crystal, case, method, remark, result
the reaction CFCOH* → CFCO* + H* on Rh(211), -, harmonic transition-state theory on optB88-vdW//rev-vdW-DF2, the same calculation in rev-vdW-DF2 missed its lab check on barriers, "200 °C forward rate constant, log10(k/s⁻¹) 6.1; 300 °C forward rate constant, log10(k/s⁻¹) 7.4; 400 °C forward rate constant, log10(k/s⁻¹) 8.3; log10 of the reverse rate coefficient in s⁻¹ per surface site at 300 °C, for unit coverages of the reacting species 3.6; log10 of the reactive uptake coefficient per gas-surface collision at T = 300 °C 0.0"
decomposition of surface-bound SiFCH3 to surface-bound CH3 and SiF on silicon-terminated tetragonal MoSi2(112), -, harmonic transition-state theory on RPBE//rev-vdW-DF2, -, "200 °C forward rate constant, log10(k/s⁻¹) -0.1; 300 °C forward rate constant, log10(k/s⁻¹) 2.1; 400 °C forward rate constant, log10(k/s⁻¹) 3.7"
reaction Al(CH3CH(CH2)CH3)(dmap)* → Al(dmap)* + CH3CH(CH2)CH3* on Al-terminated θ-CuAl2(001), dmap: 1-dimethylamino-2-propoxide, harmonic transition-state theory on rev-vdW-DF2, this method missed its lab check on barriers, "200 °C forward rate constant, log10(k/s⁻¹) 6.1; 300 °C forward rate constant, log10(k/s⁻¹) 7.3; 400 °C forward rate constant, log10(k/s⁻¹) 8.1; log10 of the reverse rate coefficient in s⁻¹ per surface site at 300 °C, for unit coverages of the reacting species 9.3"
"RuSi(110) (CsCl type, Ru/Si-terminated): cyclo[C(CH2CH3)(SiCl2)CHCHCHCH]* → cyclo[C(CH2CH3)(SiCl)CHCHCHCH]* + Cl*", -, harmonic transition-state theory on r2SCAN+rVV10//rev-vdW-DF2, the same calculation in rev-vdW-DF2 missed its lab check on barriers, "200 °C forward rate constant, log10(k/s⁻¹) 5.4; 300 °C forward rate constant, log10(k/s⁻¹) 6.6; 400 °C forward rate constant, log10(k/s⁻¹) 7.5; log10 of the reverse rate coefficient in s⁻¹ per surface site at 300 °C, for unit coverages of the reacting species 9.0"
dissociation of adsorbed SiH3Cl into adsorbed SiH2Cl and H on Mo(111), -, harmonic transition-state theory on optB88-vdW//rev-vdW-DF2, the same calculation in rev-vdW-DF2 missed its lab check on barriers; it probably has a faster way to split, "200 °C forward rate constant, log10(k/s⁻¹) 12.9; 300 °C forward rate constant, log10(k/s⁻¹) 13.0; 400 °C forward rate constant, log10(k/s⁻¹) 13.0; log10 of the reverse rate coefficient in s⁻¹ per surface site at 300 °C, for unit coverages of the reacting species 1.1; log10 of the reactive uptake coefficient per gas-surface collision at T = 300 °C 0.0"
dissociation of adsorbed CH2NC(CH3)NC into adsorbed CHNC(CH3)NC and H on Ru(10-15), -, harmonic transition-state theory on r2SCAN+rVV10//rev-vdW-DF2, the same calculation in rev-vdW-DF2 missed its lab check on barriers, "200 °C forward rate constant, log10(k/s⁻¹) 8.2; 300 °C forward rate constant, log10(k/s⁻¹) 9.2; 400 °C forward rate constant, log10(k/s⁻¹) 9.9; log10 of the reverse rate coefficient in s⁻¹ per surface site at 300 °C, for unit coverages of the reacting species 5.9"
reaction SiH4* + Cl* → SiH3* + HCl* on Si-terminated C54-TiSi2(111) precovered with 7.3 Cl per nm², A = 1.36 nm², harmonic transition-state theory on optB88-vdW//rev-vdW-DF2, "the same calculation in rev-vdW-DF2 missed its lab check on clean surfaces' barriers; the surface itself rearranges; the layer rearranges into a lower form than its reference; an adsorbed state may be short-lived; the layer has a lower arrangement that the search missed; the layer rearranges into a higher form than its reference, and a lower one may exist; may include a further rebuilding of the surface; a lower path may have been missed", "200 °C forward rate constant per site at unit coverages, log10(k/s⁻¹) -5.8; 300 °C forward rate constant per site at unit coverages, log10(k/s⁻¹) -3.0; 400 °C forward rate constant per site at unit coverages, log10(k/s⁻¹) -1.0; log10 of the reverse rate coefficient in s⁻¹ per surface site at 300 °C, for unit coverages of the reacting species 2.0"
dissociation of adsorbed N2H4 into 2 adsorbed NH2 on Ir(211), -, harmonic transition-state theory on r2SCAN+rVV10//rev-vdW-DF2, the same calculation in rev-vdW-DF2 missed its lab check on barriers, "200 °C forward rate constant, log10(k/s⁻¹) 11.3; 300 °C forward rate constant, log10(k/s⁻¹) 11.7; 400 °C forward rate constant, log10(k/s⁻¹) 12.0; log10 of the reverse rate coefficient in s⁻¹ per surface site at 300 °C, for unit coverages of the reacting species -11.3; log10 of the reactive uptake coefficient per gas-surface collision at T = 300 °C 0.0"
reaction SiH4* → SiH3* + H* on Ni-terminated δ-Ni2Si(100) (axes b < a < c) precovered with 1.9 (EtCp) per nm², A = 1.57 nm², harmonic transition-state theory on optB88-vdW//rev-vdW-DF2, the same calculation in rev-vdW-DF2 missed its lab check on clean surfaces' barriers; it may split as it lands, "200 °C forward rate constant, log10(k/s⁻¹) 11.8; 300 °C forward rate constant, log10(k/s⁻¹) 12.1; 400 °C forward rate constant, log10(k/s⁻¹) 12.3"
the reaction CH3CH(CH2)CH3* → CH3C(CH2)CH3* + H* on Al/Ni-terminated NiAl(110), -, harmonic transition-state theory on r2SCAN+rVV10//rev-vdW-DF2, the same calculation in rev-vdW-DF2 missed its lab check on barriers, "200 °C forward rate constant, log10(k/s⁻¹) 6.5; 300 °C forward rate constant, log10(k/s⁻¹) 7.6; 400 °C forward rate constant, log10(k/s⁻¹) 8.5; log10 of the reverse rate coefficient in s⁻¹ per surface site at 300 °C, for unit coverages of the reacting species 4.7"
"CCCCC* → CCC* + C2* step on Si-terminated RhSi(011), MnP prototype, with b < a < c", -, harmonic transition-state theory on optB88-vdW//rev-vdW-DF2, the same calculation in rev-vdW-DF2 missed its lab check on barriers; a much lower path may exist, "200 °C forward rate constant, log10(k/s⁻¹) -6.0; 300 °C forward rate constant, log10(k/s⁻¹) -2.7; 400 °C forward rate constant, log10(k/s⁻¹) -0.4; log10 of the reverse rate coefficient in s⁻¹ per surface site at 300 °C, for unit coverages of the reacting species 4.3"
Mo(NH)F* decomposition to Mo(NH)* + F* over Mo/N-terminated β-Mo2N(001), -, harmonic transition-state theory on r2SCAN+rVV10//rev-vdW-DF2, the same calculation in rev-vdW-DF2 missed its lab check on barriers, "200 °C forward rate constant, log10(k/s⁻¹) -0.9; 300 °C forward rate constant, log10(k/s⁻¹) 1.5; 400 °C forward rate constant, log10(k/s⁻¹) 3.2"